Computed values

Compound  Case  Theory  Remark  Result
a free-standing (100) film of 6 cation layers cut from polar orthorhombic (Pca21) Hf0.5Zr0.5O2  polar axis c, Hf and Zr in alternate planes, 1×2 cell, bare, doped with 2 Dy for Hf and 1 O vacancy per 51 Å² cell, dopants in the outermost cation layer at the face with the lower vacuum level before doping  LDA on r2SCAN+rVV10 geometries  not checked against measurements; the doped film is only metastable  E_sol per Dy (bixbyite Dy2O3 → monoclinic HfO2) -0.077 eV per Dy; ΔE_vac(doped) − ΔE_vac(undoped), both taken as the originally higher-E_vac face minus the originally lower one 0.92 eV
a free-standing (-111) film of 6 cation layers cut from monoclinic (P21/c) HfO2  bare, doped with 2 Dy for Hf and 1 O vacancy per 44 Å² cell, dopants in the second cation layer  r2SCAN+rVV10  not checked against measurements; includes a move of the O vacancy to the surface  E_sol per Dy (bixbyite Dy2O3 → monoclinic HfO2) 0.260 eV per Dy; doping-induced change in the vacuum level difference (dopant-side surface minus opposite surface) -0.39 eV